DFT results

Hf2Sb3Te (Cm) / r2SCAN+rVV10, with independent particles / thin-film extinction coefficient (k) at λ = 248 nm: 2.83 / refractive index n of the film at 248 nm: 2.33
BaMn3O6 (#12) / r2SCAN, with independent particles / thin-film extinction coefficient (k) at λ = 248 nm: 0.93 / refractive index n of the film at 248 nm: 2.00
Sc3GaTi2O10 (P21) / r2SCAN+U with the gap of HSE06, with independent particles / thin-film extinction coefficient (k) at λ = 248 nm: 0.29 / refractive index n of the film at 248 nm: 2.92
AgRu2V3O12 (P-1) / r2SCAN+U with the gap of HSE06, with independent particles / thin-film extinction coefficient (k) at λ = 248 nm: 1.17 / refractive index n of the film at 248 nm: 2.17
Fe8Ir (#148) / r2SCAN, with independent particles / thin-film extinction coefficient (k) at λ = 248 nm: 2.46 / refractive index n of the film at 248 nm: 1.38
Sc6NbO12 (R-3) / r2SCAN, with independent particles / thin-film extinction coefficient (k) at λ = 248 nm: 0.59 / refractive index n of the film at 248 nm: 2.62
Ca2Rh3Bi5 (#72) / r2SCAN, with independent particles / thin-film extinction coefficient (k) at λ = 248 nm: 2.34 / refractive index n of the film at 248 nm: 1.84
pyrochlore Ca2Ir2O7 / r2SCAN, with independent particles / thin-film extinction coefficient (k) at λ = 248 nm: 1.08 / refractive index n of the film at 248 nm: 1.77